DFT results

B2 In1 Ir5 Y2 in P4/mbm, No. 127; r2SCAN meta-GGA; spectral reflectance R(λ) at 450 nm: 49 %; spectral reflectance R(λ) at 550 nm: 51 %; spectral reflectance R(λ) at 633 nm: 51 %; spectral reflectance R(λ) at 650 nm: 52 %
Cu2 S2 Tl1 in I4/mmm, No. 139; r2SCAN meta-GGA; real part of the dielectric function at 633 nm: 9.7; Im(ε) at 633 nm: 1.6
RbLiU2S5 in I4/mcm; r2SCAN meta-GGA; average QTAIM atomic volume of Rb: 25.9 Å3; average QTAIM atomic volume of Li: 3.6 Å3; average QTAIM atomic volume of U: 19.0 Å3; average QTAIM atomic volume of S: 28.3 Å3
SrNiPtSi2 in I-4m2; r2SCAN meta-GGA; volume-normalised absorption cross-section of a small spherical particle in water over 400–700 nm: 24 μm²/μm³; volume-normalised absorption cross-section of a small spherical particle in water over 700–1350 nm: 8.0 μm²/μm³
Ba2 Pd4 Sb3 Zn1 in P-4m2, No. 115; r2SCAN meta-GGA; ρλ product along the least favorable axis: 38.8 ×10⁻¹⁶ Ω m²
Ag8 F6 Se1 in R-3, No. 148; r2SCAN meta-GGA; occupation n_4d per Ag atom: 9.8; VBM-referenced center of mass of the occupied Ag 4d partial DOS: -2.72 eV; occupation n_4p per Se atom: 4.7; VBM-referenced center of mass of the occupied Se 4p partial DOS: -3.63 eV; occupation n_2p per F atom: 5.7; VBM-referenced center of mass of the occupied F 2p partial DOS: -4.34 eV
C7H9NO6S in P-1, No. 2; r²SCAN+rVV10; average partial charge on carbon by Bader partitioning: 0.27 e; average partial charge on hydrogen by Bader partitioning: 0.37 e; average partial charge on oxygen by Bader partitioning: -1.34 e; average partial charge on nitrogen by Bader partitioning: -1.20 e; average partial charge on sulfur by Bader partitioning: 4.05 e
Ca1 La3 Ru1 in Pm-3m, No. 221; r2SCAN meta-GGA; CIELAB lightness: 77; colour parameter a*: -3; colour coordinate b*: 2; C*: 4
Li3 Nd2 Se6 Y1 in C2/m, No. 12; r²SCAN shifted to the HSE06 gap; refractive index extrapolated to infinite wavelength: 2.48; high-frequency dielectric constant: 6.15; refractive index at a wavelength of 589 nm: 2.67; long-wavelength birefringence: 0.105; Δn(589 nm): 0.140; optical absorption edge at 1 μm⁻¹ (direct transitions only): 3.24 eV
Au4 Sc1 in I4/m, No. 87; r2SCAN meta-GGA; spectral reflectance R(λ) at 450 nm: 53 %; spectral reflectance R(λ) at 550 nm: 56 %; spectral reflectance R(λ) at 633 nm: 60 %; spectral reflectance R(λ) at 650 nm: 60 %
B1 Ir6 Mg2 in Fm-3m, No. 225; r2SCAN meta-GGA; ħω_p: 4.56 eV; root-mean-square Fermi velocity: 3.97 ×10⁵ m/s; product of electrical resistivity ρ and carrier mean free path λ: 10.2 ×10⁻¹⁶ Ω m²
In11 Te16 in P-4m2, No. 115; r²SCAN+rVV10; average partial charge on indium by Bader partitioning: 0.89 e; average partial charge on tellurium by Bader partitioning: -0.61 e
AuInZrTe3 in P21/m; r²SCAN+rVV10; volume per atom: 28.6 Å³/atom
As1 Ba1 P1 Pd3 in Cmcm, No. 63; r2SCAN meta-GGA; volume-normalised absorption cross-section of a small spherical particle in water over 400–700 nm: 18 μm²/μm³; volume-normalised absorption cross-section of a small spherical particle in water over 700–1350 nm: 8.5 μm²/μm³
Ta3WMn2 in P4/mmm; r2SCAN meta-GGA; unscreened Drude plasma frequency ħω_p: 5.09 eV; lowest of the three principal unscreened plasma energies: 4.52 eV; energy of the lowest plasmon mode: 22.78 eV; opaque-surface solar absorptance α_sol: 41 %; VLT (10 nm film): 14 %; spectral width of the hyperbolic regime: 0.00 eV
Ni3 Sb1 in Pm-3m, No. 221; r2SCAN meta-GGA; density of states at the Fermi level: 0.83 per eV per atom
Al11 Ir1 La1 in C2/m, No. 12; r2SCAN meta-GGA; stiffness coefficient c44: 48.7 GPa; stiffness coefficient c55: 49.5 GPa; stiffness coefficient c66: 58.6 GPa; stiffness coefficient c15: 0.6 GPa; stiffness coefficient c25: -14.5 GPa; stiffness coefficient c35: 5.5 GPa
Al3 Cu1 Hf3 Ni2 in P-62m, No. 189; r2SCAN meta-GGA; volume per atom: 15.7 Å³/atom
Co1 Ga3 Li3 O8 in R-3m, No. 166; HSE06 hybrid DFT; max abs(m) in Co atomic spheres: 1.04 μ_B
F5 K2 Ti1 in Pnma, No. 62; r²SCAN+U; net magnetization: 0.12 μB per atom
Ba2SrPd4Bi3 in P-4m2; r²SCAN+rVV10; distance between the nearest palladium and bismuth atoms: 2.71 Å; distance between the nearest strontium and palladium atoms: 2.92 Å; distance between the nearest barium and palladium atoms: 3.53 Å
Co4 Se8 Sn1 in F-43m, No. 216; r²SCAN shifted to the HSE06 gap; absorption coefficient at 589 nm from direct transitions: 49 per μm; theoretical maximum power conversion efficiency of a 0.5 μm thick solar cell from direct absorption: 12.4 %
N2 Sr2 Zn1 in I4/mmm, No. 139; r2SCAN meta-GGA; energy offset between the first and second valence bands: 0.00 eV
Cl8 In1 Pb2 Rb1 in P2/m, No. 10; r²SCAN+rVV10; distance between the nearest indium and chlorine atoms: 2.52 Å; distance between the nearest lead and chlorine atoms: 2.81 Å; distance between the nearest rubidium and chlorine atoms: 3.11 Å
Cu1 F6 K1 in C2/m, No. 12; r2SCAN meta-GGA; E_form: -1.62 eV/atom
Ba2Ga3Al5 in P-4m2; r2SCAN meta-GGA; volume per atom: 23.0 Å³/atom
B2 Ni2 Sc1 in C2/c, No. 15; r2SCAN meta-GGA; E_form: -0.58 eV/atom
Ag3 Ba3 Zn8 in Immm, No. 71; r2SCAN meta-GGA; ħω_p: 3.67 eV; root-mean-square Fermi velocity: 4.89 ×10⁵ m/s; product of electrical resistivity ρ and carrier mean free path λ: 20.1 ×10⁻¹⁶ Ω m²; smallest principal plasma frequency: 2.59 eV; max. plasma freq.: 4.46 eV; resistivity scaling figure of merit ρλ for the best axis: 15.1 ×10⁻¹⁶ Ω m²
Al2 Cu5 Fe1 in P4/mmm, No. 123; r2SCAN meta-GGA; volume per atom: 12.2 Å³/atom
Cu2 Ge4 Ti1 Zr1 in P4mm, No. 99; r2SCAN meta-GGA; bulk elastic modulus: 126 GPa
O3 Rb3 Sc1 in C2/m, No. 12; r2SCAN meta-GGA; energy offset between the first and second valence bands: 0.01 eV
In3 Nb12 Si1 in Pmmm, No. 47; r2SCAN meta-GGA; real part of the dielectric function at 633 nm: -0.24; Im(ε) at 633 nm: 26